Simulation summary

## *HCOOH → *HCOO + *H over Ir(211)
RPBE//rev-vdW-DF2 results
activation barrier from the adsorbed reactant: 0.20 eV
energy of the transition state relative to the gas-phase reactant: -0.27 eV

## surface reaction CH$_{2}$NH$_{2}$(a) → CH$_{2}$NH(a) + H(a) on the Si termination of hexagonal MoSi$_{2}$(10$\bar{1}$1)
RPBE//rev-vdW-DF2 results
remark: the surface itself rearranges
activation barrier from the adsorbed reactant: 0.99 eV

## the reaction HCN* → CN* + H* on Si-terminated ZrSi2(021) (axes c < a < b)
r2SCAN+rVV10//rev-vdW-DF2 results
remark: the same calculation in rev-vdW-DF2 missed its lab check; the surface itself rearranges
activation barrier from the adsorbed reactant: 1.32 eV
energy of the transition state relative to the gas-phase reactant: -0.61 eV

## Rh(CH$_{3}$C(O)CHC(CH$_{2}$)O)(acac)* → Rh(acac)* + CH$_{3}$C(O)CHC(CH$_{2}$)O* on the Rh(111) surface, acac: acetylacetonate
optB88-vdW//rev-vdW-DF2 results
remark: the same calculation in rev-vdW-DF2 missed its lab check; DFT didn't follow the whole path
activation barrier from the adsorbed reactant: 1.26 eV

## *CH$_{3}$NHC → *CH$_{3}$NC + *H over W(110)
rev-vdW-DF2 results
remark: this method missed its lab check
activation barrier from the adsorbed reactant: 1.10 eV

## the reaction Mo(N(CH3)2)4* → Mo(N(CH3)2)3* + N(CH3)2* on Mo(110) precovered with 3.4 C2H5 per nm², 1.75 nm² cell
r2SCAN+rVV10//rev-vdW-DF2 results
remark: the same calculation in rev-vdW-DF2 missed its lab check on clean surfaces' barriers
activation barrier from the adsorbed reactant: 0.49 eV
energy of the transition state relative to the gas-phase reactant: -2.18 eV
energy of the transition state less that on the clean surface, both relative to the gas: 2.17 eV

## the reaction N2* → 2 N* on Si-terminated TiSi(210) (axes b < c < a)
optB88-vdW//rev-vdW-DF2 results
remark: the same calculation in rev-vdW-DF2 missed its lab check
activation barrier from the adsorbed reactant: 0.89 eV
energy of the transition state relative to the gas-phase reactant: 0.19 eV

## *CH$_{3}$CHCH$_{2}$ → *CH$_{2}$CHCH$_{2}$ + *H over Ru(0001)
r2SCAN+rVV10//rev-vdW-DF2 results
remark: the same calculation in rev-vdW-DF2 missed its lab check
activation barrier from the adsorbed reactant: 0.37 eV
energy of the transition state relative to the gas-phase reactant: -1.37 eV

## elementary step CHCHCC* → CHCHC* + C* on Al$_{3}$Ti(110) with Al termination
RPBE//rev-vdW-DF2 results
activation barrier from the adsorbed reactant: 1.63 eV

## the reaction SiCl2N(C(CH3)(NCH3))(CH3)* → SiClN(C(CH3)(NCH3))(CH3)* + Cl* on Ni/Si-terminated NiSi(111)
RPBE//rev-vdW-DF2 results
activation barrier from the adsorbed reactant: 0.14 eV

## Si$_{3}$H$_{8}$* → SiH$_{3}$SiH$_{2}$* + SiH$_{3}$* on Si-terminated tetragonal WSi$_{2}$(112)
rev-vdW-DF2 results
remark: this method missed its lab check
activation barrier from the adsorbed reactant: 0.51 eV
energy of the transition state relative to the gas-phase reactant: -0.04 eV

## the reaction Ta(C2H4)F4* → TaF4* + C2H4* on Al-terminated Al3Ta(110)
r2SCAN+rVV10//rev-vdW-DF2 results
remark: the same calculation in rev-vdW-DF2 missed its lab check
activation barrier from the adsorbed reactant: 0.90 eV

## the reaction IrCp(CO)* → Ir(Cp)* + CO* on Al/Ir-terminated IrAl(110)
rev-vdW-DF2 results
remark: this method missed its lab check
activation barrier from the adsorbed reactant: 0.12 eV

## reaction Al(dmap)(CH3)* → Al(CH3)* + dmap* on Cu(111), dmap: 1-dimethylamino-2-propoxide
RPBE//rev-vdW-DF2 results
remark: the saddle has no imaginary mode on a rigid slab; DFT didn't follow the whole path
activation barrier from the adsorbed reactant: 1.95 eV

## NH$_{2}$NH* decomposition to NHNH* + H* over Mo/N-terminated β-Mo$_{2}$N(001)
optB88-vdW//rev-vdW-DF2 results
remark: the same calculation in rev-vdW-DF2 missed its lab check
activation barrier from the adsorbed reactant: 0.80 eV

## the reaction cyclo[CH(SiH)CHCHCHCH]* → (Cp)* + SiH* on Si-terminated NbSi2(10-12)
rev-vdW-DF2 results
remark: this method missed its lab check
activation barrier from the adsorbed reactant: 0.50 eV

## surface decomposition of Co(PF$_{3}$)* to Co* + PF$_{3}$* on the mixed Co/Si termination of CoSi(100)
r2SCAN+rVV10//rev-vdW-DF2 results
remark: the same calculation in rev-vdW-DF2 missed its lab check; the energy of spin polarization is rev-vdW-DF2's; may be too high, as its change with spin is borrowed; the slab's lower magnetic state isn't used
activation barrier from the adsorbed reactant: 0.66 eV

## reaction Cu(acac)2* → Cu(CH3C(O)CHC(CH2)O)(acac)* + H* on Al-terminated θ-CuAl2(001) precovered with 15.9 Al per nm², 1.83 nm² cell, acac: acetylacetonate
optB88-vdW//rev-vdW-DF2 results
remark: the same calculation in rev-vdW-DF2 missed its lab check on clean surfaces' barriers; a bond is so stretched that an adsorbate may be little more than its pieces; an adsorbed state may be short-lived; it may split as it lands
activation barrier from the adsorbed reactant: 1.29 eV

## BO* → B* + O* on Si-terminated NiSi$_{2}$(111)
RPBE//rev-vdW-DF2 results
activation barrier from the adsorbed reactant: 2.18 eV